{"compound": "pristine β-Si3N4(0001)", "system": "As atom (bonded to 3 H, and to Si of the surface) of intact adsorbed AsH3, adsorbate coverage of 0.67 per nm²", "method": "HSE06 ΔSCF on r2SCAN+rVV10 geometries", "remark": "its lab check passed, but had no case like this; the surface is metastable, as it has a lower form; its calibration, in a metal, may not carry over; at best metastable, as a reacted form is lower", "core-level As 3d5/2 binding energy (from the vacuum level of the adsorbate-free surface, calibrated to one measured line) [eV]": 49.32}
{"compound": "pristine GaAs (110) facet", "system": "surface As atom (bonded to 3 Ga, and to W of the adsorbate; 0.2 Å below the adsorbate-free surface's top heavy atom) beside intact adsorbed WF6, adsorbate coverage of 0.74 per nm²", "method": "PBEsol ΔSCF on r2SCAN+rVV10 geometries", "remark": "its lab check passed, but had no case like this; its calibration, in a metal, may not carry over", "core-level As 3d5/2 binding energy (from the vacuum level of the adsorbate-free surface, calibrated to one measured line) [eV]": 45.95}
{"compound": "pristine InAs (110) facet", "system": "surface As atom (bonded to 3 In, and to Si of the adsorbate; 0.4 Å below the adsorbate-free surface's top heavy atom) beside the adsorbed product of the step SiH3(NiPr2) → SiH3* + NiPr2*, adsorbate coverage of 0.64 per nm²", "method": "PBEsol ΔSCF on r2SCAN+rVV10 geometries", "remark": "its lab check passed, but had no case like this; its calibration, in a metal, may not carry over; the product may have lower forms", "core-level As 3d5/2 binding energy (from the vacuum level of the adsorbate-free surface, calibrated to one measured line) [eV]": 45.76}